Relaxed structures from a DFT study of interstitial Mo in Ge4SeS3 (P-1)

They can include metastable forms and reference structures, such as a clean host or a free molecule. Learned potentials proposed many of the starting structures, and made any amorphous part.

A periodic cell (Ge32MoS24Se8, charge +2), relaxed in r2SCAN+rVV10 with forces of up to 0.17 eV/Å left:
65
Lattice="2.3529 -11.3034 -0.0003 -11.5463 -0.0593 -0.0006 -3.515 2.8268 -10.6645" pbc="T T T"
Mo -2.937 -5.643 -10.589
Ge -6.814 -7.395 -9.458
Ge -10.372 -4.49 -9.515
Ge -8.061 -1.701 -9.466
Ge -2.265 -1.78 -9.372
Ge -11.422 0.987 -9.356
Ge -5.721 1.073 -9.432
Ge -12.508 -7.615 -9.334
S -9.163 -7.864 -9.127
S -3.323 -7.712 -9.062
Ge -4.708 -4.493 -9.123
S -10.448 -2.126 -9.115
S -13.828 0.561 -9.086
S -8.113 0.711 -9.087
S -12.768 -5.117 -9.031
S -6.973 -4.951 -9.049
S -4.689 -2.155 -9.016
S -9.845 -5.022 -7.115
Se -6.326 -7.771 -6.976
S -10.924 0.612 -6.974
S -5.189 0.735 -7.047
Se -0.457 -7.844 -6.878
S -4.102 -4.938 -6.866
Se -1.759 -2.163 -6.893
Se -7.611 -2.075 -6.946
Ge -9.51 -7.413 -6.773
Ge -3.865 -7.345 -6.663
Ge -7.521 -4.596 -6.651
Ge -10.765 -1.808 -6.713
Ge -2.781 0.931 -6.726
Ge -8.541 1.004 -6.701
Ge -1.723 -4.638 -6.568
Ge -5.128 -1.644 -6.629
Ge -9.781 -9.692 -4.134
Ge -4.209 -9.505 -3.964
Ge -7.763 -6.688 -3.973
Ge -11.031 -4.059 -3.951
Ge -3.022 -1.169 -3.991
Ge -8.948 -1.087 -3.959
Ge -1.937 -6.775 -3.948
Ge -5.278 -3.814 -3.909
S -7.478 -9.12 -3.754
Se -10.913 -6.654 -3.845
Se -12.051 -0.972 -3.769
S -1.782 -9.183 -3.654
Se -5.261 -6.338 -3.715
S -8.7 -3.488 -3.69
Se -6.428 -0.702 -3.73
S -2.884 -3.527 -3.585
S 1.54 -9.742 -1.621
S -4.62 -9.137 -1.606
S -2.413 -6.386 -1.59
S -8.189 -6.212 -1.58
S -5.785 -3.469 -1.563
S -9.326 -0.596 -1.574
S -3.538 -0.61 -1.58
Ge -1.145 -9.587 -1.48
S 0.203 -4.169 -1.509
Ge -7.029 -9.508 -1.383
Ge 0.972 -6.511 -1.402
Ge -4.752 -6.736 -1.256
Ge -8.191 -3.813 -1.319
Ge -2.241 -4.033 -1.232
Ge -5.913 -1.07 -1.242
Ge -11.703 -0.905 -1.218

A periodic cell (Ge32MoS24Se8, charge -2), relaxed in r2SCAN+rVV10 with forces of up to 0.14 eV/Å left:
65
Lattice="2.3529 -11.3034 -0.0003 -11.5463 -0.0593 -0.0006 -3.515 2.8268 -10.6645" pbc="T T T"
Mo -3.011 -5.685 -10.645
Ge -12.605 -7.423 -9.525
Ge -6.79 -7.406 -9.482
Ge -5.712 1.124 -9.516
Ge -10.335 -4.679 -9.407
Ge -8.023 -1.756 -9.442
Ge -2.254 -1.78 -9.383
Ge -11.48 1.027 -9.401
Ge -4.56 -4.491 -9.222
S -9.239 -7.85 -9.144
S -3.444 -7.709 -9.095
S -10.402 -2.227 -9.122
S -13.844 0.569 -9.06
S -8.093 0.659 -9.109
S -12.747 -5.076 -9.047
S -6.908 -4.972 -9.03
S -4.673 -2.124 -9.013
S -5.224 0.759 -7.054
S -9.774 -5.074 -7.009
S -10.913 0.592 -7.037
Se -6.338 -7.771 -6.889
Se -0.554 -7.812 -6.925
S -4.013 -4.967 -6.876
Se -1.741 -2.167 -6.902
Se -7.567 -2.116 -6.92
Ge -9.589 -7.504 -6.776
Ge -10.761 -1.817 -6.756
Ge -3.841 -7.369 -6.668
Ge -7.421 -4.659 -6.661
Ge -8.53 1.011 -6.707
Ge -2.843 1.004 -6.676
Ge -1.634 -4.687 -6.63
Ge -5.088 -1.606 -6.636
Ge -9.869 -9.67 -4.053
Ge -4.136 -9.445 -3.953
Ge -7.744 -6.692 -4.023
Ge -1.937 -6.848 -3.949
Se -10.915 -6.64 -3.871
Ge -11.063 -4.04 -3.946
Ge -5.26 -3.816 -3.912
Ge -3.005 -1.163 -3.86
Ge -8.882 -1.024 -3.917
S -7.514 -9.099 -3.801
Se -12.001 -0.997 -3.833
Se -5.236 -6.33 -3.729
S -8.715 -3.449 -3.681
Se -6.342 -0.668 -3.72
S -1.775 -9.168 -3.564
S -2.87 -3.56 -3.572
S -9.869 -9.842 -1.667
S -4.725 -9.104 -1.643
S -2.452 -6.4 -1.564
S -8.221 -6.208 -1.642
S -5.783 -3.466 -1.572
S -9.268 -0.555 -1.576
S 0.167 -4.168 -1.519
S -3.39 -0.677 -1.516
Ge -7.199 -9.439 -1.39
Ge 0.891 -6.578 -1.401
Ge -4.814 -6.762 -1.256
Ge -8.183 -3.826 -1.334
Ge -11.691 -0.844 -1.288
Ge -2.278 -4.055 -1.232
Ge -5.732 -1 -1.234
Ge -1.544 -9.484 -1.083

A periodic cell (Ge72MoS54Se18, charge -2), relaxed in r2SCAN+rVV10 with forces of up to 0.12 eV/Å left:
145
Lattice="6.8548 8.5378 -10.6638 6.9353 8.5062 10.6651 10.3842 -8.4173 -10.6642" pbc="T T T"
Se 17.795 0.859 -17.811
Ge 14.536 1.084 -17.458
Ge 14.241 -0.88 -14.656
Ge 16.489 1.9 -14.672
Ge 13.079 4.657 -14.621
Ge 18.853 4.791 -14.618
S 16.607 -0.503 -14.389
Se 13.268 2.095 -14.449
Se 19.004 2.261 -14.388
S 15.445 5.113 -14.34
S 21.223 5.158 -14.279
S 11.411 -3.328 -12.259
S 13.76 -0.617 -12.284
S 10.304 2.195 -12.252
S 16.068 2.27 -12.286
S 12.64 4.872 -12.303
S 18.341 5.091 -12.262
Ge 11.353 -0.93 -11.994
Ge 13.695 1.813 -11.955
Ge 10.303 4.615 -11.957
Ge 15.943 4.688 -11.992
Ge 18.258 7.515 -11.927
Ge 10.354 -7.035 -10.34
Ge 8.136 3.999 -9.466
Ge 10.435 6.845 -9.498
Ge 9.325 -1.691 -9.401
Ge 15.085 -1.705 -9.428
Ge 17.435 1.115 -9.352
Ge 11.64 1.152 -9.361
Ge 13.894 4.014 -9.43
Ge 19.677 3.996 -9.373
Ge 21.902 6.933 -9.361
Ge 16.193 6.811 -9.346
Ge 18.555 9.574 -9.329
S 10.463 -4.769 -9.228
Ge 12.784 -4.398 -9.242
S 12.694 -2.032 -9.071
S 9.259 0.738 -9.067
S 15.047 0.719 -9.078
S 17.311 3.529 -9.078
S 11.53 3.571 -9.093
S 8.054 6.391 -9.117
S 21.559 9.245 -9.093
S 10.49 9.3 -9.067
S 13.82 6.405 -9.028
S 19.536 6.382 -9.026
S 16.115 9.197 -9.021
S 10.931 6.421 -7.07
S 7.592 -5.013 -7.03
S 6.395 0.678 -7.018
S 12.166 0.737 -6.998
Se 8.607 3.591 -6.965
S 16.71 6.34 -6.982
S 5.189 6.357 -7.022
Se 9.792 -2.103 -6.927
Se 14.395 3.561 -6.941
Ge 9.961 -4.686 -6.814
Ge 5.391 3.955 -6.753
Se 13.222 9.213 -6.786
Se 18.898 9.255 -6.827
Ge 6.536 -1.738 -6.738
Ge 12.28 -1.656 -6.683
Ge 14.546 1.048 -6.715
Ge 8.771 1.068 -6.7
Ge 16.894 3.942 -6.72
Ge 11.092 4.037 -6.729
Ge 13.285 6.71 -6.657
Ge 19.066 6.725 -6.661
Ge 7.559 6.837 -6.737
Ge 15.728 9.597 -6.673
Ge 9.799 9.656 -6.652
Ge 7.349 4.599 -4.088
Ge 5.194 1.703 -3.957
Ge 10.887 1.895 -3.97
Ge 16.633 1.912 -3.974
Ge 13.066 4.613 -3.976
Ge 9.648 7.549 -3.987
Ge 15.391 7.576 -3.984
Ge 17.666 10.33 -3.978
Ge 8.417 -1.003 -3.892
Ge 14.225 -0.973 -3.908
Ge 18.783 4.673 -3.929
Ge 11.866 10.32 -3.935
Ge 14.252 13.228 -3.931
Se 5.276 -0.858 -3.823
Se 10.961 -0.647 -3.758
S 7.58 2.19 -3.785
Se 9.819 5.029 -3.756
Se 15.558 5.05 -3.752
S 13.298 2.219 -3.659
Se 4.004 4.965 -3.732
S 12.007 7.904 -3.651
S 17.759 7.936 -3.682
Se 14.378 10.709 -3.708
S 16.611 13.578 -3.636
S 18.924 2.318 -3.487
S 10.45 2.18 -1.665
S 6.883 5.103 -1.7
S 13.784 -0.579 -1.554
S 5.277 1.518 -1.586
S 15.996 2.319 -1.575
S 12.667 5.055 -1.605
S 9.134 7.872 -1.623
S 14.912 7.886 -1.612
S 13.752 13.539 -1.562
S 2.339 -0.631 -1.53
S 8.059 -0.611 -1.536
S 11.461 10.723 -1.548
Ge 7.778 1.818 -1.351
Ge 4.599 4.524 -1.432
Ge 6.75 7.505 -1.379
Ge 5.64 -0.954 -1.263
Ge 13.579 1.837 -1.277
Ge 10.309 4.518 -1.268
Ge 12.529 7.461 -1.304
Ge 15.991 4.804 -1.249
Ge 9.091 10.284 -1.235
Ge 14.878 10.306 -1.232
Ge 11.357 13.146 -1.248
Ge 13.807 15.957 -1.25
Ge 2.038 1.972 -1.077
Mo 4.016 2.797 0.051
Ge 10.457 6.772 1.22
Ge 5.984 1.078 1.318
Ge 8.175 3.879 1.29
Ge 13.991 3.908 1.308
Ge 12.807 9.609 1.291
S 11.623 3.489 1.601
S 8.085 6.324 1.559
S 13.884 6.352 1.567
S 10.419 9.193 1.594
S 12.692 12.032 1.554
S 5.794 3.456 1.725
S 8.733 3.477 3.648
Se 5.178 6.353 3.74
Se 10.956 6.372 3.696
S 7.578 9.122 3.67
S 2.875 3.532 3.782
Se 9.801 12.014 3.772
Ge 7.707 6.707 3.931
Ge 11.1 3.844 3.951
Ge 9.959 9.486 3.973
Ge 5.235 3.838 4.102
Ge 9.651 7.445 6.79
Se 6.372 7.828 6.938

A periodic cell (Ge32MoS24Se8, charge +1, atomic moments summing to 0.9 μB), relaxed in r2SCAN+rVV10 with forces of up to 0.22 eV/Å left:
65
Lattice="2.3529 -11.3034 -0.0003 -11.5463 -0.0593 -0.0006 -3.515 2.8268 -10.6645" pbc="T T T"
Mo -3.208 -5.637 -10.641
Ge -10.37 -4.618 -9.46
Ge -5.75 1.127 -9.487
Ge -6.816 -7.369 -9.438
Ge -2.288 -1.787 -9.362
Ge -8.055 -1.745 -9.449
Ge -11.444 0.994 -9.365
Ge -12.523 -7.587 -9.31
S -9.197 -7.861 -9.108
S -3.409 -7.641 -9.122
S -12.838 -5.164 -9.121
Ge -4.675 -4.449 -9.083
S -10.448 -2.21 -9.121
S -13.836 0.554 -9.072
S -8.122 0.682 -9.109
S -6.982 -4.926 -9
S -4.713 -2.098 -8.994
S -9.851 -5.054 -7.051
S -5.213 0.778 -7.081
Se -6.346 -7.758 -6.953
S -10.924 0.585 -6.995
Se -0.502 -7.854 -6.869
Se -1.767 -2.181 -6.896
Se -7.626 -2.071 -6.923
Ge -9.535 -7.452 -6.752
S -4.106 -4.916 -6.819
Ge -3.882 -7.327 -6.681
Ge -1.712 -4.671 -6.664
Ge -10.772 -1.838 -6.738
Ge -2.81 0.924 -6.718
Ge -8.544 1.001 -6.72
Ge -7.518 -4.6 -6.63
Ge -5.148 -1.592 -6.626
Ge -9.738 -9.7 -4.003
Ge -4.121 -9.508 -3.977
Ge -1.925 -6.785 -4.015
Ge -7.728 -6.717 -3.976
Ge -11.059 -4.01 -3.966
Ge -3.035 -1.166 -3.973
Se -10.92 -6.61 -3.855
Ge -5.291 -3.842 -3.886
Ge -8.936 -1.056 -3.934
S -7.388 -9.143 -3.794
Se -12.047 -0.978 -3.775
Se -6.397 -0.72 -3.761
S -1.677 -9.202 -3.728
Se -5.238 -6.366 -3.67
S -8.718 -3.476 -3.678
S -2.897 -3.527 -3.567
S -4.396 -9.204 -1.618
S -2.345 -6.385 -1.623
S -8.243 -6.248 -1.581
S -5.812 -3.486 -1.554
S -9.267 -0.58 -1.56
S -3.535 -0.602 -1.583
S -9.719 -9.734 -1.545
Ge -1.266 -9.57 -1.492
S 0.183 -4.097 -1.524
Ge -7.055 -9.463 -1.4
Ge 0.925 -6.461 -1.407
Ge -8.221 -3.837 -1.318
Ge -5.921 -1.075 -1.258
Ge -4.664 -6.848 -1.222
Ge -2.252 -4.034 -1.232
Ge -11.669 -0.81 -1.235

A periodic cell (Ge72MoS54Se18, charge +1, atomic moments summing to 0.9 μB), relaxed in r2SCAN+rVV10:
145
Lattice="6.8548 8.5378 -10.6638 6.9353 8.5062 10.6651 10.3842 -8.4173 -10.6642" pbc="T T T"
Ge 14.596 1.17 -17.362
Ge 14.274 -0.895 -14.599
Ge 16.497 1.884 -14.582
Ge 13.098 4.636 -14.603
Ge 18.848 4.781 -14.563
Se 13.304 2.067 -14.4
S 16.638 -0.532 -14.327
S 15.465 5.086 -14.306
S 21.225 5.134 -14.273
S 12.656 4.89 -12.278
S 11.486 -3.431 -12.225
S 13.8 -0.682 -12.223
S 10.337 2.176 -12.241
S 16.098 2.251 -12.212
S 18.366 5.089 -12.202
Ge 11.396 -1.02 -11.953
Ge 12.491 7.529 -11.95
Ge 13.727 1.784 -11.895
Ge 10.318 4.586 -11.944
Ge 15.972 4.678 -11.943
Ge 18.303 7.509 -11.878
Ge 8.151 3.977 -9.456
Ge 10.454 6.83 -9.469
Ge 10.541 -7.277 -9.399
Ge 9.312 -1.679 -9.39
Ge 15.042 -1.698 -9.401
Ge 13.937 3.979 -9.423
Ge 19.719 4.003 -9.39
Ge 11.648 1.145 -9.341
Ge 17.43 1.134 -9.337
Ge 16.28 6.788 -9.349
Ge 22.057 6.844 -9.339
Ge 12.911 9.51 -9.275
S 9.261 0.742 -9.066
S 15.03 0.71 -9.052
S 11.555 3.573 -9.086
S 17.34 3.559 -9.057
S 8.085 6.41 -9.106
S 16.176 9.208 -9.061
S 10.479 9.343 -9.065
S 21.971 9.281 -9.061
Ge 12.668 -4.387 -9.02
S 12.635 -2.047 -8.959
S 13.891 6.388 -9.049
S 19.67 6.427 -9.049
S 10.38 -4.85 -8.947
S 10.994 6.426 -7.086
S 7.522 -4.965 -6.963
S 6.405 0.679 -6.998
S 12.154 0.781 -6.961
Se 8.63 3.601 -6.958
S 5.271 6.318 -6.99
S 16.8 6.377 -6.99
Se 9.741 -2.023 -6.872
Se 14.422 3.576 -6.929
Se 7.497 9.24 -6.926
Se 19.041 9.266 -6.934
Se 13.296 9.206 -6.818
Ge 6.527 -1.736 -6.716
Ge 8.782 1.061 -6.694
Ge 14.542 1.064 -6.683
Ge 5.41 3.901 -6.735
Ge 11.125 4.024 -6.727
Ge 16.93 3.973 -6.703
Ge 7.646 6.695 -6.724
Ge 13.368 6.667 -6.686
Ge 19.175 6.74 -6.693
Ge 15.799 9.663 -6.705
Ge 9.85 -4.543 -6.561
Ge 12.236 -1.593 -6.572
Ge 9.965 9.66 -6.629
Ge 5.219 1.709 -3.962
Ge 7.358 4.582 -4.033
Ge 13.1 4.607 -3.951
Ge 8.451 -1.036 -3.908
Ge 14.205 -1.003 -3.903
Ge 10.901 1.898 -3.924
Ge 16.548 1.894 -3.916
Ge 18.824 4.689 -3.909
Ge 9.655 7.546 -3.934
Ge 15.441 7.555 -3.949
Ge 11.89 10.308 -3.9
Ge 17.714 10.279 -3.949
Ge 14.249 13.217 -3.921
Se 5.276 -0.863 -3.835
S 7.6 2.179 -3.765
Se 10.973 -0.64 -3.704
Se 16.723 -0.619 -3.721
S 13.32 2.208 -3.656
Se 4.049 4.919 -3.738
Se 9.817 5.025 -3.705
Se 15.595 5.032 -3.732
Se 8.625 10.669 -3.681
Se 14.402 10.696 -3.708
S 18.986 2.259 -3.639
S 12.023 7.899 -3.637
S 17.813 7.885 -3.648
S 16.616 13.556 -3.633
S 2.264 -0.614 -1.613
S 8.035 -0.619 -1.553
S 5.197 1.569 -1.57
S 10.464 2.172 -1.595
S 16.165 2.236 -1.551
S 6.856 5.048 -1.612
S 12.697 5.043 -1.58
S 9.149 7.857 -1.571
S 14.951 7.874 -1.582
S 13.756 13.554 -1.56
S 13.831 -0.591 -1.54
Ge 2.293 1.71 -1.479
S 11.487 10.71 -1.544
Ge 7.854 1.803 -1.358
Ge 4.599 4.53 -1.417
Ge 13.734 1.835 -1.286
Ge 6.763 7.505 -1.31
Ge 12.565 7.457 -1.291
Ge 11.365 13.134 -1.255
Ge 10.347 4.528 -1.222
Ge 16.048 4.656 -1.243
Ge 9.109 10.277 -1.2
Ge 14.9 10.286 -1.227
Ge 13.652 15.957 -1.237
Mo 3.795 2.832 0.109
Ge 11.687 1.12 1.239
Ge 8.166 3.953 1.18
Ge 10.469 6.784 1.204
Ge 13.984 3.955 1.321
Ge 12.824 9.598 1.302
S 5.721 3.404 1.599
S 11.598 3.538 1.585
S 8.078 6.354 1.553
S 13.868 6.377 1.579
S 10.43 9.199 1.582
S 12.714 12.027 1.568
S 8.682 3.504 3.563
Se 5.188 6.332 3.739
Se 10.938 6.387 3.698
S 7.581 9.127 3.677
Se 9.823 12.023 3.766
S 2.91 3.536 3.885
Ge 11.048 3.867 3.94
Ge 7.711 6.717 3.936
Ge 9.964 9.486 3.949
Ge 5.302 3.837 4.035
Ge 9.682 7.379 6.642

A periodic cell (Ge32MoS24Se8, charge +1, atomic moments summing to 2.3 μB), relaxed in r2SCAN+rVV10 with forces of up to 0.20 eV/Å left:
65
Lattice="2.3529 -11.3034 -0.0003 -11.5463 -0.0593 -0.0006 -3.515 2.8268 -10.6645" pbc="T T T"
Mo -3.039 -5.632 -10.64
Ge -6.809 -7.393 -9.458
Ge -8.044 -1.732 -9.463
Ge -5.735 1.121 -9.508
Ge -12.501 -7.544 -9.386
Ge -10.302 -4.607 -9.421
Ge -2.244 -1.774 -9.352
Ge -11.449 0.98 -9.366
S -9.187 -7.871 -9.131
S -3.385 -7.649 -9.125
Ge -4.622 -4.442 -9.087
S -10.425 -2.207 -9.108
S -13.837 0.559 -9.053
S -8.12 0.686 -9.11
S -12.731 -5.121 -9.035
S -6.913 -4.951 -9.038
S -4.663 -2.111 -8.99
S -5.22 0.779 -7.079
Se -6.327 -7.766 -6.963
S -9.776 -5.06 -7.042
S -10.915 0.59 -6.998
Se -0.504 -7.823 -6.913
Se -7.592 -2.084 -6.941
Se -1.746 -2.149 -6.881
Ge -9.523 -7.477 -6.771
S -4.062 -4.932 -6.82
Ge -3.854 -7.343 -6.682
Ge -10.752 -1.822 -6.723
Ge -8.53 1.002 -6.715
Ge -2.828 0.964 -6.692
Ge -7.442 -4.607 -6.646
Ge -1.677 -4.64 -6.595
Ge -5.128 -1.585 -6.606
Ge -9.812 -9.694 -4.077
Ge -4.135 -9.503 -3.983
Ge -1.955 -6.829 -3.966
Ge -7.755 -6.715 -3.995
Ge -11.05 -4.024 -3.988
Ge -8.921 -1.055 -3.96
Se -10.933 -6.644 -3.87
Ge -5.277 -3.831 -3.915
Ge -3.041 -1.158 -3.91
S -7.472 -9.132 -3.798
Se -12.049 -0.992 -3.783
Se -5.258 -6.353 -3.718
S -8.712 -3.478 -3.708
Se -6.391 -0.712 -3.74
S -1.736 -9.201 -3.612
S -2.889 -3.54 -3.56
S -9.913 -9.795 -1.634
S -4.631 -9.145 -1.643
S -2.394 -6.408 -1.588
S -8.243 -6.222 -1.6
S -5.807 -3.494 -1.573
S -9.285 -0.591 -1.589
S 0.187 -4.114 -1.538
S -3.513 -0.657 -1.527
Ge -7.083 -9.495 -1.41
Ge -10.596 -6.488 -1.447
Ge -1.519 -9.597 -1.274
Ge -4.75 -6.777 -1.254
Ge -8.215 -3.811 -1.345
Ge -11.682 -0.821 -1.26
Ge -2.256 -4.051 -1.227
Ge -5.879 -1.093 -1.234

A periodic cell (Ge32MoS24Se8, atomic moments summing to 1.6 μB), relaxed in r2SCAN+rVV10 with forces of up to 0.28 eV/Å left:
65
Lattice="2.3529 -11.3034 -0.0003 -11.5463 -0.0593 -0.0006 -3.515 2.8268 -10.6645" pbc="T T T"
Mo -3.095 -5.66 -10.646
Ge -6.808 -7.381 -9.477
Ge -8.042 -1.741 -9.456
Ge -5.724 1.121 -9.51
Ge -12.51 -7.566 -9.373
Ge -10.339 -4.619 -9.441
Ge -2.268 -1.782 -9.363
Ge -11.46 1.01 -9.385
S -9.208 -7.847 -9.129
S -3.374 -7.665 -9.115
S -12.768 -5.138 -9.083
Ge -4.64 -4.476 -9.114
S -10.43 -2.2 -9.124
S -13.845 0.56 -9.059
S -8.11 0.681 -9.121
S -6.945 -4.945 -9.022
S -4.684 -2.122 -8.99
S -5.22 0.774 -7.076
Se -6.328 -7.757 -6.96
S -9.787 -5.058 -7.034
S -10.924 0.596 -7.018
Se -0.493 -7.832 -6.901
Se -1.751 -2.171 -6.895
Se -7.601 -2.082 -6.929
Ge -9.52 -7.469 -6.761
S -4.051 -4.941 -6.832
Ge -3.854 -7.351 -6.679
Ge -10.765 -1.821 -6.744
Ge -8.54 1.01 -6.727
Ge -2.826 0.954 -6.691
Ge -1.66 -4.671 -6.642
Ge -7.456 -4.611 -6.634
Ge -5.131 -1.593 -6.613
Ge -9.819 -9.681 -4.014
Ge -4.141 -9.484 -3.985
Ge -1.951 -6.807 -3.981
Ge -7.742 -6.703 -4.005
Ge -11.052 -4.03 -3.962
Se -10.92 -6.638 -3.862
Ge -5.26 -3.837 -3.906
Ge -3.034 -1.155 -3.895
Ge -8.911 -1.039 -3.932
S -7.474 -9.118 -3.794
Se -12.039 -0.984 -3.804
Se -5.239 -6.358 -3.711
S -8.714 -3.466 -3.686
Se -6.375 -0.702 -3.74
S -1.744 -9.177 -3.649
S -2.878 -3.537 -3.548
S -9.832 -9.806 -1.588
S -4.608 -9.155 -1.644
S -2.398 -6.41 -1.59
S -8.224 -6.236 -1.613
S -5.794 -3.488 -1.569
S -9.274 -0.575 -1.573
S 0.187 -4.151 -1.522
S -3.48 -0.607 -1.538
Ge -7.116 -9.459 -1.397
Ge 0.929 -6.516 -1.421
Ge -1.519 -9.488 -1.289
Ge -8.203 -3.832 -1.332
Ge -11.682 -0.843 -1.272
Ge -4.754 -6.801 -1.246
Ge -2.252 -4.057 -1.213
Ge -5.833 -1.069 -1.239

A periodic cell (Ge32MoS24Se8, charge +2), relaxed in r2SCAN+rVV10:
65
Lattice="2.3529 -11.3034 -0.0003 -11.5463 -0.0593 -0.0006 -3.515 2.8268 -10.6645" pbc="T T T"
Ge -12.561 -7.503 -9.812
Ge -4.811 -4.4 -9.622
Ge -6.879 -7.36 -9.43
Ge -10.133 -4.598 -9.407
Ge -8.063 -1.74 -9.442
Ge -5.706 0.855 -9.401
Ge -11.378 0.953 -9.36
Ge -2.382 -1.747 -9.343
S -3.372 -7.955 -9.186
S -12.58 -5.079 -9.201
S -9.188 -7.897 -9.109
S -7.04 -4.941 -9.064
S -10.408 -2.211 -9.07
S -4.724 -2.084 -9.056
S -13.831 0.533 -9.146
S -8.105 0.661 -9.058
S -4.062 -4.97 -7.385
Se -0.576 -7.789 -7.104
Se -6.39 -7.757 -6.981
S -9.811 -5.057 -7.017
Se -1.781 -2.151 -6.97
S -10.929 0.587 -6.993
S -5.184 0.706 -7.018
Se -7.579 -2.116 -6.917
Ge -3.918 -7.303 -6.784
Ge -1.721 -4.664 -6.835
Ge -9.641 -7.462 -6.723
Ge -10.769 -1.82 -6.697
Ge -8.552 0.997 -6.681
Ge -2.796 1.028 -6.736
Ge -7.459 -4.639 -6.628
Ge -5.094 -1.686 -6.602
Ge -1.864 -6.783 -4.338
Ge -8.865 -1.123 -3.987
Ge -9.912 -9.631 -3.859
Ge -4.014 -9.385 -3.869
Ge -7.879 -6.78 -3.899
Ge -11.143 -4.016 -3.884
Ge -5.444 -3.763 -3.937
Ge -3.099 -0.971 -3.92
Se -12.097 -0.872 -3.752
S -7.521 -9.165 -3.671
Se -5.363 -6.296 -3.744
S -8.755 -3.554 -3.658
S -3.059 -3.378 -3.675
Se -6.33 -0.645 -3.734
Se -11.072 -6.558 -3.473
S -1.685 -8.942 -3.387
S -2.452 -6.202 -1.892
S -4.622 -9.11 -1.572
S -0.052 -3.561 -1.554
S -5.885 -3.446 -1.568
S -9.232 -0.706 -1.623
S 1.327 -9.395 -1.467
S -3.52 -0.747 -1.457
S -8.12 -6.252 -1.433
Ge -6.996 -9.577 -1.349
Mo -0.601 -7.708 -1.298
Ge -4.75 -6.699 -1.289
Ge -8.265 -3.812 -1.299
Ge -2.469 -3.841 -1.338
Ge -11.603 -1.202 -1.287
Ge -5.948 -1.044 -1.244
Ge -0.925 -9.987 -0.469
Ge -10.118 -6.736 -0.353

A periodic cell (Ge32MoS24Se8, charge +4, net moment 2 μB), relaxed in HSE06:
65
Lattice="2.3529 -11.3034 -0.0003 -11.5463 -0.0593 -0.0006 -3.515 2.8268 -10.6645" pbc="T T T"
Ge -4.952 -4.817 -10.353
Ge -13.65 -1.352 -10.317
Ge -6.814 -7.581 -9.363
Ge -10.236 -4.652 -9.352
Ge -1.041 -7.441 -9.334
S -6.925 -5.157 -9.262
Mo -2.88 -3.596 -9.263
Ge -8.119 -1.707 -9.317
Ge -11.329 1 -9.304
Ge -5.776 1.138 -9.264
S -4.795 -2.083 -9.157
S -13.739 0.652 -9.22
S -9.166 -7.926 -9.064
S -3.441 -7.76 -9.085
S -10.44 -2.237 -9.085
S -8.145 0.702 -8.974
S -12.551 -5.133 -8.887
S -3.943 -4.756 -7.258
Se -1.926 -2.186 -7.208
S -9.595 -5.095 -7.032
S -10.972 0.566 -6.95
S -5.186 0.736 -6.988
Se -6.309 -7.752 -6.87
Se -0.508 -7.833 -6.857
Se -7.622 -2.144 -6.9
Ge -3.786 -7.184 -6.776
Ge -7.225 -4.669 -6.789
Ge -10.939 -1.872 -6.756
Ge -9.53 -7.485 -6.72
Ge -5.132 -1.656 -6.745
Ge -2.774 0.911 -6.745
Ge -8.588 0.989 -6.604
Ge -2.057 -4.291 -5.879
Ge -9.79 -9.657 -4.099
Ge -7.579 -6.877 -4.097
Ge -4.147 -9.493 -3.965
Ge -5.455 -3.84 -3.959
Ge -8.889 -1.112 -3.938
Ge -3.142 -1.029 -3.944
Ge -1.826 -6.778 -3.832
Ge -11.078 -3.949 -3.769
S -7.463 -9.248 -3.678
Se -5.127 -6.352 -3.681
S -3.104 -3.413 -3.695
Se -12.13 -0.867 -3.69
Se -6.364 -0.723 -3.747
S -1.722 -9.146 -3.55
S -8.733 -3.568 -3.527
Se -10.894 -6.457 -3.398
S 1.258 -9.251 -1.581
S -4.607 -9.21 -1.612
S -7.988 -6.443 -1.564
S -9.221 -0.712 -1.583
S -5.908 -3.494 -1.517
S -3.543 -0.593 -1.489
Ge -1.07 -9.606 -1.376
S -2.385 -6.353 -1.418
Ge -8.129 -4.089 -1.351
S -0.027 -3.431 -1.377
Ge -6.958 -9.619 -1.283
Ge -4.807 -6.835 -1.166
Ge -11.589 -0.994 -1.172
Ge -6.012 -0.996 -1.23
Ge -10.19 -7.027 -1.103
Ge -2.32 -4 -0.462

A periodic cell (Ge32MoS24Se8, charge +3, net moment 3 μB), relaxed in HSE06:
65
Lattice="2.3529 -11.3034 -0.0003 -11.5463 -0.0593 -0.0006 -3.515 2.8268 -10.6645" pbc="T T T"
Ge -4.956 -4.858 -10.309
Ge -13.667 -1.359 -10.2
Ge -6.832 -7.585 -9.37
Ge -1.046 -7.454 -9.356
Ge -10.259 -4.639 -9.38
S -6.972 -5.17 -9.273
Ge -8.114 -1.716 -9.335
Ge -11.364 1.009 -9.298
Ge -5.769 1.137 -9.265
S -13.776 0.715 -9.168
S -9.178 -7.919 -9.054
S -3.445 -7.76 -9.072
S -10.451 -2.224 -9.092
S -4.783 -2.058 -9.127
Mo -2.945 -3.664 -9.042
S -8.142 0.695 -8.99
S -12.551 -5.164 -8.906
S -9.62 -5.082 -7.054
S -3.948 -4.797 -7.095
Se -1.891 -2.192 -7.093
S -10.968 0.562 -6.95
S -5.202 0.754 -6.976
Se -6.31 -7.759 -6.882
Se -0.515 -7.823 -6.864
Se -7.631 -2.144 -6.905
Ge -7.26 -4.676 -6.797
Ge -9.538 -7.468 -6.705
Ge -3.788 -7.24 -6.739
Ge -10.902 -1.877 -6.742
Ge -5.148 -1.634 -6.735
Ge -2.779 0.939 -6.725
Ge -8.591 0.988 -6.618
Ge -2.023 -4.302 -5.77
Ge -9.824 -9.648 -4.068
Ge -4.155 -9.493 -3.974
Ge -7.593 -6.834 -4.042
Ge -5.424 -3.839 -3.971
Ge -8.887 -1.122 -3.952
Ge -3.123 -1.043 -3.953
Ge -1.813 -6.79 -3.894
Ge -11.048 -3.961 -3.837
Se -6.364 -0.72 -3.751
S -7.49 -9.22 -3.669
Se -5.114 -6.355 -3.705
Se -12.121 -0.866 -3.711
S -1.729 -9.159 -3.581
Se -10.881 -6.464 -3.632
S -8.711 -3.561 -3.577
S -3.073 -3.425 -3.644
S -4.613 -9.202 -1.623
S 1.231 -9.238 -1.615
S -7.992 -6.401 -1.591
S -5.853 -3.486 -1.559
S -9.229 -0.705 -1.594
S -3.531 -0.609 -1.508
Ge -1.082 -9.613 -1.394
S -2.31 -6.38 -1.424
S 0.033 -3.478 -1.392
Ge -6.974 -9.604 -1.293
Ge -8.123 -4.025 -1.344
Ge -10.28 -6.933 -1.216
Ge -4.77 -6.82 -1.196
Ge -11.59 -1.028 -1.193
Ge -5.977 -1.027 -1.24
Ge -2.251 -4.024 -0.503
